Simulation summary

| formula | symmetry | case | experiment | theory | result |
|---|---|---|---|---|---|
| monoclinic HfN5NbZn3 | P21, #4 | temperature: 300 | - | DFT-HSE06 | lattice thermal conductivity along c at 300 K by the Boltzmann equation in HSE06 13.09 W/(m K) |
| tetragonal BaHg3Po4 | I-42m, #121 | - | - | r2SCAN+rVV10 | volume 36.1 Å³ per atom |
| Mo7N8 | P2/m | - | - | DFT-r2SCAN | volume 10.4 Å³ per atom |
| tetragonal DyNbO4 | - | - | DyNbO4 (C2/c): static permittivity 17.8 (ceramic, microwave frequency (GHz)) | DFT-r2SCAN | static dielectric constant 18.6 |